Computed values

Q: What does PBEsol give for the band of the bend of OH bonded to two In (one mode per cell) at the reacting site before the step O-H* + HfCl4 → O-HfCl3* + HCl on hydroxylated bixbyite In2O3(111), with 3.4 bridging OH per nm² (1.8 nm² cell) (remark: not checked against measurements)?
A: The IR intensity per cell with the field normal to the surface is 0.2 km/mol.